Computed values

The (11-20) surface plane of BaGeOsO6 (space group P312) (7.7 Å thick film) was studied in r2SCAN+rVV10 (remark: doubtful: it includes the strain energy of another functional's geometry), where its E_surf equals 0.65 J m-2. Within TASK, Fe substituting for Ru in La3Ru (space group Pnma) (1 in 8) is found to have a DOS within ~0.4 eV of EF of 0.904 states/eV per atom. Within r²SCAN, Mn substituting for Co in ZrCo4Pd (space group F-43m) (1 in 16) is found to have a DOS within ~0.4 eV of EF of 0.864 states/eV per atom, a near-EF spin polarization of -58.76 %, a net magnetic moment of the simulation cell (spin only) of 26.52 Bohr magnetons and a maximum local spin moment of 3.342 Bohr magnetons. Zn4SbP3I4 (space group Cm) was studied in r2SCAN+D3(BJ) (remark: doubtful: it includes the strain energy of another functional's geometry), where its ΔH_mix relative to ZnSbI (Cmcm) and ZnPI (Cmcm) equals -4.504 meV/atom. Lu replacing Sc (8-fold site) in Sc5Ge3 (space group P63/mcm) (1 of 20 replaced) was studied in r²SCAN, where its DOS within ~0.4 eV of EF equals 0.564 states/eV per atom. Within optB88-vdW, V15Rh (space group Pm-3m) is found to have a DOS within ~0.4 eV of EF of 1.447 states/eV per atom. The (110) surface of TaNbWSi6 (space group Fmm2) (8.0 Å film) was studied in r²SCAN, where its average nearest-neighbor distance equals 2.483 Å, its slab thickness between the outermost nuclei equals 7.572 Å and its separation of the closest pair of atoms equals 2.318 Å. Within GGA-PBEsol, the (110) surface plane of NbV4W5 (space group P4/mmm) (4.4 Å thick film) is found to have a calculated electronic band gap of 0.00 eV. Within r²SCAN, SnGe3Se3Te (space group Cm) is found to have a separation of the closest pair of atoms of 2.565 Å. Au replacing Zn in La4Ag3Zn (space group P4/mmm) (1 of 4 replaced) was studied in GGA-PBEsol, where its substitutional energy equals -0.88 eV. Within r2SCAN+SOC, neutral Y on the Au site (next to 4 Al, 5 Au and 1 Y) in YAu8Al4 (space group P-1) (26-atom supercell, elemental reference states) (remark: doubtful: it includes the strain energy of another functional's geometry) is found to have an E_form of -1.69 eV. Within r²SCAN, a neutral Ni vacancy (site 4 of 5) in PtPd2Ni5 (space group Pmm2) (32-atom cell) is found to have a mean outward relaxation of the nearest neighbours around the defect of -0.010 Å and a greatest distance moved by any host atom of 0.073 Å.